{"compound": "AlGaZn2Ba", "space_group": "#107", "method": "r²SCAN", "E_f [eV per atom]": -0.31}
{"compound": "Sr2GeAsP", "space_group": "#11", "method": "r2SCAN+rVV10", "E_f [eV per atom]": -0.94}